Calculated properties

1. La4Ni3O8 (La-438) (space group I4/mmm), Cr on the Ni site (site 1 of 2), site fraction 1/6: r2SCAN (remark: doubtful: differences from other cells or methods may come from unequal k-meshes, smearings or other settings) highest spin moment of any atom 2.896 Bohr magnetons
2. BaCaZn2Sn2 (space group Imm2): r2SCAN (remark: doubtful: it includes the strain energy of another functional's geometry) E_f -0.55 eV per atom